Calculated properties

## cubic Co [Fm-3m, #225], one helium atom captured by a single vacancy, FM order, CN(He–Co) = 12
RPBE results
shortest He-Co distance: 2.56 Å
distance of He from the nearest ideal Co site (a vacated one): 0.00 Å